First-principles data

Within transition-state theory on rev-vdW-DF2//r2SCAN+rVV10 (no better than guessing on published processes), the initial uptake of RuO4 after the inhibitor butylphosphonic acid (100 Pa; a full layer wherever it stays) on clean Cu(111) vs. SiOCH modelled as methylated a-SiO2 with 2.8 Si-CH3/nm² and 1.4 OH/nm² (precursor at 10 Pa) (remark: this method missed its lab check on sticking probabilities; first steps on ideal surfaces, not a film's selectivity; one patch of a glass that a learned potential made; the slab may have a lower form; this approach missed its lab check on selectivity; uptake on Cu(111) may be too low; uptake on SiOCH may be too low) is found to have a log10 of the uptake rate ratio of Cu(111) to SiOCH at 150 °C of -1.4, a log10 of the uptake rate ratio of Cu(111) to SiOCH at 250 °C of -1.2 and a log10 of the uptake rate ratio of Cu(111) to SiOCH at 350 °C of -0.5.